Computed values

| crystal | symmetry | case | theory | remark | result |
|---|---|---|---|---|---|
| MnCo<sub>2</sub>Pd | P4mm, tetragonal | at 6 gigapascals | DFT-r2SCAN | - | density of states within about 0.2 eV of the Fermi level 0.613 states/eV per atom; mean Fermi velocity 3.407 10⁵ m/s; spin polarisation near the Fermi level -55.32 %; largest spin moment on one atom 3.767 μB |
| Mg<sub>3</sub>HgTe<sub>4</sub> | Cmmm, orthorhombic | - | DFT (LDA) | - | density of states within about 0.2 eV of the Fermi level 0.270 states/eV per atom |
| TiMoSiGe | Pmm2, orthorhombic | - | OFR2 | - | density of states within about 0.2 eV of the Fermi level 0.506 states/eV per atom |
| Ag<sub>2</sub>Cu<sub>3</sub>Al<sub>3</sub> | R32, rhombohedral | - | OFR2 | - | density of states within about 0.2 eV of the Fermi level 0.317 states/eV per atom |
| TaNbAsN | Pmm2, orthorhombic | - | vdW-DF3-opt1 | - | density of states within about 0.2 eV of the Fermi level 0.166 states/eV per atom |
| PdAgC<sub>2</sub> | P6<sub>3</sub>/mmc, hexagonal | using the PdAgO<sub>2</sub> cell parameters | DFT-HSE06 | - | density of states within about 0.2 eV of the Fermi level 0.454 states/eV per atom |
| Ba<sub>2</sub>CoAgC | P4/mmm, tetragonal | at 6 gigapascals | HSE12s+SOC | doubtful: the cells may be in different spin or electronic states, so their differences needn't come from the stated change | density of states within about 0.2 eV of the Fermi level 0.501 states/eV per atom |
| SbGeSi<sub>6</sub> | R3, rhombohedral | - | DFT-r2SCAN | - | density of states within about 0.2 eV of the Fermi level 0.318 states/eV per atom |
| MAX-phase Ta<sub>2</sub>GaC | - | [1-100] axis strained uniaxially by +2.4% | HSEsol | - | density of states within about 0.2 eV of the Fermi level 0.320 states/eV per atom; energy relative to the unstrained cell 7.438 meV/atom; uniaxial stress, positive in tension 6.338 GPa |
| hcp Al | P63/mmc | - | r2SCAN-L | - | density of states within about 0.2 eV of the Fermi level 0.406 states/eV per atom; mean Fermi velocity 14.54 10⁵ m/s |
| ScPd<sub>5</sub>P | P4/mmm, tetragonal | - | DFT-HSE06 | - | density of states within about 0.2 eV of the Fermi level 0.184 states/eV per atom |
| Co<sub>2</sub>AlGe<sub>2</sub> | P-3m1, trigonal | - | DFT (LDA) | - | density of states within about 0.2 eV of the Fermi level 0.351 states/eV per atom |
| GaAl2N2Sb | I-4m2 | on the lattice of GaAl2N2As | MS1 | - | density of states within about 0.2 eV of the Fermi level 0.250 states/eV per atom |
| Cu2Se | C2/m | - | rVV10 | - | density of states within about 0.2 eV of the Fermi level 0.202 states/eV per atom |
| Fe<sub>6</sub>ZnGe | P4/mmm, tetragonal | - | vdW-DF-cx+SOC | - | density of states within about 0.2 eV of the Fermi level 0.545 states/eV per atom; largest spin moment on one atom 2.436 μB; largest orbital moment on one atom, in size 0.062 μB |
| TiZrTaSe6 | P3m1 | +1.5% biaxial strain in the (0001) plane | DFT (LDA) | - | density of states within about 0.2 eV of the Fermi level 0.429 states/eV per atom; energy relative to the unstrained cell 4.372 meV/atom; mean in-plane stress, positive in tension 2.186 GPa |
| Zr<sub>2</sub>CB | Pmma, orthorhombic | - | HISS+SOC | - | density of states within about 0.2 eV of the Fermi level 0.316 states/eV per atom |
| NiTi | P21/m | -1% uniaxial strain along [100] | HISS | - | density of states within about 0.2 eV of the Fermi level 0.223 states/eV per atom; mean Fermi velocity 4.521 10⁵ m/s; energy relative to the unstrained cell 0.580 meV/atom; uniaxial stress, positive in tension -2.001 GPa |
| HfMoGe<sub>4</sub> | C2/m, monoclinic | using the NbMoGe<sub>4</sub> cell parameters | LDA (VWN) | - | density of states within about 0.2 eV of the Fermi level 0.311 states/eV per atom |
| CaCdYZn | P4mm | on the lattice of CaMgYZn | DFT-r2SCAN | - | density of states within about 0.2 eV of the Fermi level 0.657 states/eV per atom; mean Fermi velocity 4.153 10⁵ m/s; Drude plasma energy (mean over directions) 4.036 eV; Drude plasma energy (in the basal plane) 4.125 eV; Drude plasma energy (along c) 3.852 eV; resistivity times mean free path, ρλ (mean over directions) 17.00 10⁻¹⁶ Ω m² |
| Ba<sub>2</sub>MgInZn<sub>2</sub>Ga<sub>4</sub> | C222, orthorhombic | biaxially strained by -1.5% in the (001) plane | TASK | doubtful | density of states within about 0.2 eV of the Fermi level 0.361 states/eV per atom |
| Ag<sub>3</sub>BiSe<sub>4</sub> | C2/m, monoclinic | - | DFT-r2SCAN | - | density of states within about 0.2 eV of the Fermi level 0.378 states/eV per atom |
| HfV<sub>4</sub> | C2/m, monoclinic | - | DFT (LDA) | - | density of states within about 0.2 eV of the Fermi level 1.542 states/eV per atom |
| VAu<sub>3</sub> | P4/mmm, tetragonal | - | DFT (LDA) | not the ground state; doubtful | density of states within about 0.2 eV of the Fermi level 0.818 states/eV per atom; mean Fermi velocity 4.153 10⁵ m/s |
| Sc3As2 | R-3m | - | SCAN | - | density of states within about 0.2 eV of the Fermi level 0.802 states/eV per atom |
| Zr<sub>2</sub>VGa<sub>3</sub> | R-3m, rhombohedral | - | DFT-HSE06 | - | density of states within about 0.2 eV of the Fermi level 0.374 states/eV per atom; spin polarisation near the Fermi level 8.95 %; shear modulus (Hill average) 91.82 GPa; Young's modulus (Hill average) 219.7 GPa; elastic constant C11 228.2 GPa; elastic constant C12 56.33 GPa |
| WMo<sub>2</sub>AlN<sub>4</sub> | P3m1, trigonal | - | DFT-r2SCAN | - | density of states within about 0.2 eV of the Fermi level 0.573 states/eV per atom |
| NbIrCo<sub>2</sub> | P4/mmm, tetragonal | biaxially strained by +1.6% in the (110) plane | N12 | - | density of states within about 0.2 eV of the Fermi level 0.849 states/eV per atom; mean Fermi velocity 3.104 10⁵ m/s; Drude plasma energy (mean over directions) 4.646 eV; resistivity times mean free path, ρλ (mean over directions) 9.787 10⁻¹⁶ Ω m²; energy relative to the unstrained cell 9.400 meV/atom; mean in-plane stress, positive in tension 7.950 GPa |
| MnP-type NiSi | Pnma, orthorhombic | [100] axis strained uniaxially by -2% | DFT-HSE06 | - | density of states within about 0.2 eV of the Fermi level 0.195 states/eV per atom; energy relative to the unstrained cell 1.910 meV/atom; uniaxial stress, positive in tension -2.487 GPa |
| ZrTiZn4 | Pmmm | - | DFT-r2SCAN | - | density of states within about 0.2 eV of the Fermi level 0.771 states/eV per atom; Drude plasma energy (mean over directions) 3.969 eV; resistivity times mean free path, ρλ (mean over directions) 11.90 10⁻¹⁶ Ω m² |
| NiPdIn<sub>4</sub> | P4/mmm, tetragonal | - | WC | - | density of states within about 0.2 eV of the Fermi level 0.433 states/eV per atom |
| LaYCu<sub>2</sub> | Amm2, orthorhombic | using the LaYPd<sub>2</sub> cell parameters | r2SCAN+SOC | - | density of states within about 0.2 eV of the Fermi level 0.810 states/eV per atom; mean Fermi velocity 2.929 10⁵ m/s |